First-principles data

[r2SCAN+rVV10] La2Al2Ge (space group Cmcm, No. 63): crystal density = 5.24 g cm⁻³, energy relative to competing phases = 5 meV atom⁻¹, cohesive energy (E_coh) = 4.73 eV per atom, density of states at the Fermi energy = 0.40 per eV per atom
[r2SCAN+rVV10] Sr3Mg7Sn4 (space group C2/m, No. 12): formation energy from the elements = -0.5 eV per atom
[r2SCAN+rVV10] LaGa2 (space group P6/mmm, No. 191): K0 = 76 GPa
[DD-r2SCANH with spin-orbit coupling] GeTeS (space group P21/c, No. 14): bandgap difference (lowest direct − fundamental, DD-r2SCANH) = 0.22 eV
[r²SCAN] Ca4Al6O12S (space group I-43m, No. 217): elastic shear modulus = 31 GPa, modulus of elasticity in tension = 85 GPa
[optB86b-vdW] RbAgBi2O4 (space group C2/m): formation energy from the elements = -1.2 eV per atom
[r2SCAN+rVV10] Fe7Co2 (space group P-3m1, No. 164) (remark: 38% if the elements aren't told apart): fraction of the Wulff shape covered by the predominant {hkl} family = 20 %
[HSEsol] PbMg8Be7Te16 (space group I-4, No. 82): crystal density = 4.60 g cm⁻³, energy relative to competing phases = 81 meV atom⁻¹
[r²SCAN] LiEu3O4 (space group Pnma, No. 62): maximum atomic magnetic moment μ_max = 6.54 Bohr magnetons, magnetisation μ0M = 2.05 T, magnitude of the spin polarisation of the Fermi-level density of states = 100 %, FM stabilisation energy against the most favourable competing order = 10 meV per magnetic atom
[derived from HSE06, and from the study of doping limits (r2SCAN, against HSE06's band edges)] brookite (titania): width of the Fermi-level window between the doping limits = 2.74 eV
[HSE06] BaTb2MgO5 (space group Immm, No. 71) (remark: 4f levels left out): calculated band gap Eg = 4.4 eV
[r2SCAN+U] Ga2V3O8 (space group C2/c): elastic shear modulus = 71 GPa, modulus of elasticity in tension = 186 GPa
[RPBE] Hf2Zr3N4 (space group C2/m, No. 12), (010) facet: RPBE molecular adsorption energy of CO = -2.93 eV
[r2SCAN+rVV10] Ga4SnSb2Te (space group I-42m), interstitial Ca (remark: may include the filling of a band): Ca binding energy (one added atom) = -0.37 eV, voltage for inserting one calcium atom = -0.19 V
[the study of a defect (r2SCAN, against HSE06's band edges)] AgCu2SbSe4 (space group I-42m, No. 121), interstitial Zn atom (Zn_i): defect formation energy E_f (EF at midgap, most favorable chemical potentials) = 1.73 eV, interstitial formation energy at mid-gap (elemental reference) = 0.29 eV
[r2SCAN+rVV10] AgIn5Se8 (space group P-42m, No. 111), (001) facet (remark: may be polar): surface formation energy = 0.4 J m⁻²
[r²SCAN] HfFe4Ge2 (space group P42/mnm, No. 136): maximum atomic magnetic moment μ_max = 2.58 Bohr magnetons, magnitude of the spin polarisation of the Fermi-level density of states = 20 %, FM stabilisation energy against the most favourable competing order = 5 meV per magnetic atom
[r²SCAN] Bi5Pt2O12 (space group C2/m, No. 12): formation energy from the elements = -1.1 eV per atom
[r²SCAN] Sc4HfN4 (space group C2/m, No. 12): formation energy from the elements = -1.9 eV per atom
[r²SCAN] Mg8Hg4Zn3BeS16 (space group I-4m2, No. 119), (116) facet: surface formation energy = 0.7 J m⁻²
[r²SCAN] SrPr4Sn15 (space group P4/mmm, No. 123), interstitial Zn atom (Zn_i) (remark: with the framework broken): Zn binding energy (one added atom) = -0.20 eV
[r2SCAN+rVV10] LiBaAs (space group P-6m2, No. 187): elastic shear modulus = 26 GPa, modulus of elasticity in tension = 63 GPa
[r²SCAN] ZnWN2 (space group P63/mmc): elongation of the equilibrium crystal habit = 1, flatness of the Wulff polyhedron = 1.51, weighted surface energy γ̄ (Wulff shape) = 1.98 J m⁻², 5 nm particle formation energy = -0.258 eV per atom, equilibrium morphology sphericity = 0.94
[a hydrogen-like model (on r2SCAN's band mass)] Bi2O2S (space group Pnnm), interstitial P (remark: a hydrogen-like estimate): depth of the donor charge transition level from the CBM = 0.00 eV
[HSE06] lithium oxalate (space group P21/c, No. 14): calculated band gap Eg = 5.1 eV
[r²SCAN] Pd3CuGa (space group Cmmm, No. 65): K0 = 173 GPa
[r²SCAN] LAMOX (space group P1, No. 1): K0 = 85 GPa
[r2SCAN+rVV10] CaSm16Zn7Sb32 (space group I-42m): formation energy from the elements = -0.9 eV per atom
[r2SCAN+U] LuY15Mo16O48 (space group Cm, No. 8), (10-1) facet: surface formation energy = 1.7 J m⁻²
[r²SCAN] Y2NiGaSn5 (space group Amm2, No. 38): calculated band gap Eg = 0.0 eV
[derived from HSE06, and from the study of self-trapping (r2SCAN+rVV10, with the carrier's self-interaction removed), with any spin-orbit correction] NaTi(CO3)(PO4) (space group P21, No. 4): calculated energy gap, corrected for any spin-orbit coupling, minus the depth of the self-trapped hole (STH) state measured from the VBM = 1.97 eV
[r²SCAN] ordered Sr0.5Ca0.5O (space group R-3m, No. 166): magnetic moment = 0.0 μB/atom